We ran B2GP-PLYP-D3(BJ)//ωB97X-D3(BJ) on the gas-phase dissociative electron attachment e⁻ + PtCl2(tmeda) → PtCl(tmeda)⁻ (rearranged) + Cl (tmeda: tetramethylethylenediamine) (remark: not checked against measurements) and found that its thermochemical threshold energy at 0 K is 2.94 eV.
When the gas-phase dissociative ionization e⁻ + MnCp(CO)2(NCMe) → MnCp(CO)2 + MeCN⁺ + 2 e⁻ (NCMe: acetonitrile) is calculated with ωB97M-V//ωB97X-D3(BJ) (remark: not checked against measurements; the double hybrid and the other functionals disagree; a ground state's spin is unsure), the thermochemical threshold energy at 0 K is 12.91 eV.